DFT results

When In$_{2}$Sn$_{2}$Bi$_{3}$ (space group #65) is calculated with r2SCAN+rVV10, the resistivity times mean free path along worst axis is 10.5 ×10⁻¹⁶ Ω m². When Hf$_{2}$Rh$_{5}$Ge (space group #55) is calculated with DFT (r2SCAN), the resistivity times mean free path along worst axis is 42.5 ×10⁻¹⁶ Ω m². We ran r2SCAN+U on FeRu$_{3}$O$_{6}$ (space group #65) and found that its states at the Fermi level per eV per atom of its element (Fe 3d) is 0.010, its states at the Fermi level per eV per atom of its element (Ru 4d) is 0.92 and its states at the Fermi level per eV per atom of its element (O 2p) is 0.097. When SrCu(SO4)2 (space group P-1) is calculated with r2SCAN+U, the Neel temperature is 0.66 K, the mean field temperature is 2.3 K, the Curie Weiss temperature is -2.1 K, the magnon bandwidth is 1.2 meV and the fastest magnon speed is 0.80 km/s. We ran hybrid DFT (HSE06) on Bi$_{2}$CdRhO$_{6}$ (space group #146) and found that its sizes of the largest moments within atomic spheres (Rh) is 0.29 μB and its sizes of the largest moments within atomic spheres (O) is 0.10 μB. When CoGeAsO$_{6}$ (space group #15) is calculated with hybrid DFT (HSE06), the sizes of the largest moments within atomic spheres (Co) is 3.17 μB. We ran r2SCAN+rVV10 on Ba2As2S5 (space group Pca21) and found that its gap slope with pressure is -63.5 meV/GPa, its calculated gap slope with log volume is 1.97 eV, its calculated least direct gap slope with log volume is 1.97 eV and its hydrostatic bulk modulus is 31.0 GPa. We ran DFT (r2SCAN) on Sc$_{6}$Zn$_{23}$Si (space group #225) and found that its nearest neighbours (Zn–Zn) is 2.51 Å and its nearest neighbours (Sc–Si) is 2.61 Å. We ran r2SCAN+U on CsAcMo2O7 (space group P4/mmm) and found that its hole mass (in the ab plane) is 1.5 m_e. When Li$_{2}$RaSe$_{2}$ (space group #139) is calculated with DFT (r2SCAN), the field gradient Vzz (Li) is 0.00 ×10²¹ V/m², the field gradient Vzz (Ra) is -2.68 ×10²¹ V/m², the field gradient's asymmetry (Ra) is 0.00, the field gradient Vzz (Se) is -1.11 ×10²¹ V/m² and the field gradient's asymmetry (Se) is 0.00. When Co$_{2}$ZnGa (space group #123) is calculated with DFT (r2SCAN), the Neel temperature is 339 K, the mean field temperature is 505 K, the Curie Weiss temperature is -730 K, the magnon bandwidth is 450 meV, the fastest magnon speed is 150 km/s and the slowest magnon speed is 57 km/s. We ran DFT (r2SCAN) on Ba$_{2}$Ni$_{9}$B$_{6}$ (space group #167) and found that its permittivity at 633 nm (ε1) is 0.05 and its permittivity at 633 nm (ε2) is 17. When Na2LiZnBr5 (space group Cmc21) is calculated with r2SCAN+rVV10, the mean Bader basin volume (Na) is 10.4 Å³, the mean Bader basin volume (Li) is 4.0 Å³, the mean Bader basin volume (Zn) is 13.0 Å³ and the mean Bader basin volume (Br) is 37.9 Å³. We ran DFT (r2SCAN) on Sr$_{2}$Au$_{3}$Ga$_{4}$Si (space group #115) and found that its resistivity times mean free path along worst axis is 32.0 ×10⁻¹⁶ Ω m². We ran r2SCAN+U on CoRuAsO$_{6}$ (space group #163) and found that its mean Bader charge (Co) is 1.52 e, its mean Bader charge (Ru) is 2.12 e, its mean Bader charge (As) is 2.85 e and its mean Bader charge (O) is -1.08 e. We ran DFT (r2SCAN) on Nb$_{6}$Ru$_{5}$Pt (space group #12) and found that its states at Fermi level with spin-orbit coupling is 0.73 per eV per atom and its cohesive energy with spin-orbit coupling is 6.46 eV/atom.